Simulation summary

Task: estimate the r2SCAN on r2SCAN+rVV10 geometries result for a Si atom (bonded to 4 O) of intact adsorbed Si(OEt)4 on a-Al$_2$O$_3$ functionalized with OH at 7.2 groups/nm² (coverage 0.45 per nm²) (remark: one small patch, and a learned potential made the glass; the surface is metastable, as it has a lower form).
Answer: ground-state QTAIM charge of Si 3.20 e, final-state Bader charge of Si, including the core-hole charge 3.41 e and number of electrons gained by the adsorbate on core-hole formation from Bader analysis, which overestimates the charge transfer 0.09

Q: What does r2SCAN on r2SCAN+rVV10 geometries give for a Si atom (bonded to 4 H, and to 2 O of the surface) of intact adsorbed SiH4 on hydroxylated monoclinic ZrO2(-111), with 4.5 bridging OH per nm² (coverage 0.75 per nm²) (remark: a bond of the surface opens)?
A: The ground-state QTAIM charge of Si is 2.87 e, the final-state Bader charge of Si, including the core-hole charge is 2.22 e and the number of electrons gained by the adsorbate on core-hole formation from Bader analysis, which overestimates the charge transfer is 0.46.

Task: estimate the r²SCAN result for the $\mathrm{O_{C}}$–$\mathrm{Be_{Si}}$ complex in 4H-silicon carbide (4H polytype, charge 0, on the C site with 4 Si at 1.88 to 1.90 Å and the Si site with 4 C at 1.88 to 1.89 Å, atom: Si with 3 C at 1.85 to 1.86 Å and 1 O at 1.86 Å, 1.9 Å from the defect).
Answer: Si Bader charge q (ground state) 2.80 e and Si Bader charge variation ΔQ with respect to the perfect lattice 0.06 e

Task: estimate the r2SCAN on r2SCAN+rVV10 geometries result for a Si atom (in Cl3Si; bonded to 3 Cl, and to O of the surface) of the adsorbed product of the step O-H* + SiCl4 → O-SiCl3* + HCl on hydroxylated hexagonal (wurtzite) ZnO(10-10) with terminal OH at 3.0, bridging OH at 3.0 and H$_2$O at 3.0 per nm² (coverage 0.75 per nm²) (remark: the product may have lower forms).
Answer: ground-state QTAIM charge of Si 2.98 e, final-state Bader charge of Si, including the core-hole charge 2.63 e and number of electrons gained by the adsorbate on core-hole formation from Bader analysis, which overestimates the charge transfer 0.30